Simulation summary

We ran evGW0@PBEsol on a two-dimensional crystal of In$_2$Si$_2$P$_3$Br$_3$ and found that its computed energy gap is 3.11 eV. When In4BP3As2 (Imm2) is calculated with revTPSS, the computed energy gap is 0.21 eV. We ran HSE06 on ZrGe$_2$O$_6$ (No. 162) and found that its computed energy gap is 5.33 eV. We ran r²SCAN on BiTi$_2$ (No. 139) (under 2 GPa) and found that its computed energy gap is 0.00 eV. When Al$_6$Cu$_3$Pt (No. 156) (+2.4% biaxial strain in (0001), no Poisson relaxation) is calculated with GGA-PBEsol, the computed energy gap is 0.00 eV. When BiAs$_7$O$_{12}$ (No. 1) is calculated with HSE06+D3(BJ), the computed energy gap is 3.62 eV. When Cu$_2$Zn$_3$O$_5$ (No. 71) is calculated with r²SCAN, the computed energy gap is 0.00 eV. When PbCu$_2$SeS$_2$ (No. 9) is calculated with GGA-PBEsol, the computed energy gap is 0.00 eV. We ran HISS on Pt$_4$UB (No. 191) ((11$\bar{2}$0) in-plane biaxial strain of +1%) and found that its computed energy gap is 0.00 eV. When PbBeZn2Se4 (P3m1) is calculated with r²SCAN, the computed energy gap is 0.54 eV. When ZnTiF6 (Fm-3m) (at 8 GPa) is calculated with HSE06, the computed energy gap is 6.61 eV. When AlIn$_3$Sc$_2$N$_6$ (No. 156) is calculated with DD-r²SCANH, the computed energy gap is 2.17 eV. We ran HSE06 on In$_3$P$_2$Sb (No. 139) (under 1 GPa) and found that its computed energy gap is 0.00 eV. We ran HSE06 on C$_{16}$Co$_2$F$_{24}$Se$_8$ (No. 2) and found that its computed energy gap is 1.07 eV. We ran HSE06 on Ga$_7$N$_2$As$_3$Sb$_2$ (No. 160) (under 1 GPa) and found that its computed energy gap is 0.00 eV. When CoO (F-43m) (spins up-up-down-down) is calculated with r²SCAN, the computed energy gap is 0.49 eV. When Al$_2$YLaO$_6$ (No. 44) is calculated with HSE06, the computed energy gap is 5.70 eV. We ran GGA-PBEsol on Rh$_3$Cr (No. 59) and found that its computed energy gap is 0.00 eV. We ran HSE06 on ZrPd5Ga (P4/mmm) (-1% uniaxial strain along [001]) and found that its computed energy gap is 0.00 eV. We ran M08-SO on C$_{28}$H$_{26}$Si$_2$ (No. 2) and found that its computed energy gap is 3.75 eV. When Al$_5$Cu$_3$ (No. 12) (under 16 GPa) is calculated with MVS, the computed energy gap is 0.00 eV. When CI4 (C2/c) (at 8 GPa) is calculated with HSE06+D3, the computed energy gap is 1.18 eV. We ran B3LYP on ScCdPS (No. 160) (at the lattice parameters of CdInPS) and found that its computed energy gap is 3.08 eV. When CsLiO8BrCl (R3m) is calculated with evGW0@r²SCAN, the computed energy gap is 7.51 eV. When Nb5Si3 (I4/mcm) (-3.6% biaxial strain in the (110) plane) is calculated with HSE06, the computed energy gap is 0.00 eV. Experimentally, unstrained Nb5Si3 (I4/mcm) has a band gap of 0 eV (metallic, no gap). We ran rev-vdW-DF2 on PtSeBr (No. 12) (remark: doubtful: it relaxed to a cell whose proportions differ from the given one's by over 8%) and found that its computed energy gap is 0.90 eV. When GeSi$_5$ (No. 164) (+2% strain along the [0001] axis, no transverse cell relaxation) is calculated with GLLB-SC, the computed energy gap is 0.63 eV. When CdK$_2$SiTe$_4$ (No. 42) is calculated with DD-PBE0+SOC, the computed energy gap is 1.31 eV. When Al$_2$Co$_4$Si$_3$Ge (No. 8) (under 15 GPa) is calculated with LDA, the computed energy gap is 0.00 eV. We ran HSE06 on TaLi$_7$O$_6$ (No. 146) (applied [0001]–[11$\bar{2}$0] shear of +1.5%) and found that its computed energy gap is 6.12 eV. We ran LDA on Al$_3$Se$_2$ (No. 166) and found that its computed energy gap is 0.00 eV. We ran HSE06 on NbLaBa$_2$O$_6$ (No. 12) and found that its computed energy gap is 4.59 eV.